Simulation summary

Ag2 Ba1 Ge1 Te4 (I222, no. 23) was studied in r²SCAN, where its crystallographic density D$_{x}$ equals 5.86 g/cm³, its cohesive energy E$_{c}$ equals 3.21 eV atom⁻¹ and its DOS at E$_{F}$ equals 0.04 per eV per atom.

Within r²SCAN, B$_{4}$Co$_{3}$GdNi (Pmn2$_{1}$, orthorhombic) is found to have a crystallographic density D$_{x}$ of 8.23 g/cm³, an energy above the lowest-energy combination of other phases of 34 meV per atom, a cohesive energy E$_{c}$ of 5.69 eV atom⁻¹ and a DOS at E$_{F}$ of 0.26 per eV per atom.

NiPdTi$_{2}$ (Pmm2, orthorhombic) was studied in r²SCAN, where its crystallographic density D$_{x}$ equals 7.49 g/cm³, its cohesive energy E$_{c}$ equals 4.94 eV atom⁻¹ and its DOS at E$_{F}$ equals 1.004 per eV per atom.

In experiments on Ca4GdO(BO3)3 (Cm), the density is 3.736 g/cm³ (single crystal, calculated from X-ray cell). Ca4GdO(BO3)3 (Cm) was studied in GGA-PBE, where its crystallographic density D$_{x}$ equals 3.67 g/cm³, its energy above the lowest-energy combination of other phases equals -8 meV per atom and its cohesive energy E$_{c}$ equals 6.39 eV atom⁻¹.